Q: What does r²SCAN give for the (110) face of ZrNiIr [No. 74] (no spin)?
A: The work function is 4.0 eV.

Q: What does DD-r2SCANH with spin-orbit coupling give for zinc silicon nitride [No. 26]?
A: The bandgap difference (lowest direct − fundamental, DD-r2SCANH) is 0.02 eV.

Q: What does r²SCAN give for 1212-type TlSr2YCu2O7?
A: The density ρ is 6.82 g cm⁻³, the ΔE vs. competing phases is -4 meV/atom and the cohesive energy per atom is 4.99 eV per atom.

Q: What does r2SCAN, for its lowest face give for Nb2BN [Cmcm]?
A: The surface energy γ is 1.69 J m-2 and the work function Φ is 2.85 eV.

Task: estimate the r2SCAN+rVV10 result for Ba2GeSe [No. 63].
Answer: density ρ 5.07 g cm⁻³, ΔE vs. competing phases 39 meV/atom, cohesive energy per atom 4.33 eV per atom and DOS(E_F) 0.21 per eV per atom

Q: What does r2SCANh give for MgZnS2 [P-4m2]?
A: The E_f is -1.3 eV per atom.

Task: estimate the r²SCAN result for Gd2Pd2Cd [No. 127].
Answer: maximum local magnetic moment 7.10 μ_B, saturation magnetization 0.00 T, abs(P(E_F)) 0.00 % and ferromagnetic stabilization energy relative to the lowest competing magnetic order -13 meV per magnetic atom

Task: estimate the the study of a defect in HSE06 (with r2SCAN+rVV10's lattice and size correction) result for Sb incorporated on the Mg sublattice (Sb_Mg) in Mg4Se3S [No. 160].
Answer: E_C − E_D (HSE06) 1.48 eV, HSE06 defect acceptor level above the VBM 2.89 eV and deepest defect level from the nearest band edge (HSE06) 1.48 eV

Q: What does r²SCAN give for the (13-1) face of Sr8Hf7WN16 [No. 12]?
A: The surface energy is 1.0 J m-2.

Q: What does r²SCAN give for Hg3ZnS4 [No. 215]?
A: The calculated minimum vertical gap between the valence and conduction bands is 0.40 eV.

Task: estimate the r2SCAN+rVV10 result for Gd2WO6 [No. 19].
Answer: atomic volume 13 Å³ per atom

Task: estimate the HSE result for Zn24NbV15O64 [No. 8].
Answer: calculated energy band gap 4.3 eV

Task: estimate the HSE result for ScGa(BO3)2 [No. 148].
Answer: calculated minimum vertical gap between the valence and conduction bands 6.68 eV, density ρ 4.16 g cm⁻³ and ΔE vs. competing phases 3 meV/atom

Q: What does r2SCAN+rVV10 give for HgAs2O6 [P-31m]?
A: The E_f is -1.2 eV per atom.

Task: estimate the r2SCAN+rVV10 result for a neutral Ag monovacancy (V_Ag) in CsAg3Se2 [No. 12].
Answer: change in total supercell magnetisation on introducing a vacancy 0.00 μ_B

Task: estimate the r²SCAN result for ThCr2Si2-type NpCo2Si2.
Answer: magnetic moment per atom 0.0 μB per atom

Q: What does GGA-PBEsol give for Sc2CoSi2 [No. 12]?
A: The shear modulus is 84 GPa and the Young's modulus E is 207 GPa.

Task: estimate the r2SCAN+rVV10 result for Li11Sr3 [Immm].
Answer: density ρ 1.38 g cm⁻³, ΔE vs. competing phases 21 meV/atom, cohesive energy per atom 1.67 eV per atom and DOS(E_F) 0.60 per eV per atom

Q: What does the study of a defect (r2SCAN+rVV10, against HSE06's band edges) give for Ag in an interstitial position (Ag_i) in Sr4Bi2O [No. 107]?
A: The formation energy of the defect with the Fermi level at mid-gap, under growth conditions that favour it is 0.71 eV and the ΔE_f of the interstitial (E_F at mid-gap, μ of the pure element) is 0.71 eV.

Experimentally, Ba2TiO4 (P21/c) has a density of 5.3 g/cm³ (pycnometric).
Task: estimate the r²SCAN result for barium orthotitanate [No. 139].
Answer: density ρ 5.99 g cm⁻³, ΔE vs. competing phases 15 meV/atom and cohesive energy per atom 6.15 eV per atom

Task: estimate the DFT-LDA result for Hf2Ga3C4 [No. 194].
Answer: K_0 202 GPa

Task: estimate the r2SCAN+U, with HSE06's ε∞ result for orthorhombic CaVO3 [No. 62].
Answer: ε(0) 60

Task: estimate the r2SCAN+rVV10 result for Y3CoO6 [R-3].
Answer: atomic volume 13 Å³ per atom

Q: What does r²SCAN give for the (001) surface of FePd4 [I4/m]?
A: The work function is 4.7 eV.